Computed values

In4YSc3N8 (space group P3m1, trigonal) | PET-OMat-S (machine-learned potential) | second-order elastic constant C44 42.51 GPa | Poisson's ratio (Hill) 0.343 | speed of sound (longitudinal, polycrystalline) 5.795 km s⁻¹ | polycrystalline shear wave velocity 2.833 km s⁻¹ | θ_D from elastic constants 378.3 K
NaY3S3TeSe (space group P-6, hexagonal) | SevenNet-0 (machine-learned potential) | second-order elastic constant C44 3.64 GPa | Poisson's ratio (Hill) 0.422 | speed of sound (longitudinal, polycrystalline) 3.625 km s⁻¹ | polycrystalline shear wave velocity 1.334 km s⁻¹ | θ_D from elastic constants 132.4 K